Calculated properties

harmonic transition-state theory on RPBE//rev-vdW-DF2 gives the CHCHC* ⟶ C₂H₂* + C* dissociation on the Si-terminated (111) facet of TiSi₂ (C54 phase) (remark: the surface itself rearranges; the saddle has no imaginary mode on a rigid slab) a log10 of the backward rate constant in s⁻¹ (300 °C, per site at unit coverages) of 1.4.
harmonic transition-state theory on optB88-vdW//rev-vdW-DF2 predicts that the fragmentation of adsorbed Ti(CH₃)Br₃ into TiBr₃ and CH₃ adspecies on Al-terminated Al₃Ti(110) (remark: the same calculation in rev-vdW-DF2 missed its lab check on barriers; the program warned about an electronic state; a stray imaginary mode, so a lower structure may lie near; no saddle was found on the path) has a log10 of the backward rate constant in s⁻¹ (300 °C, per site at unit coverages) of 10.4.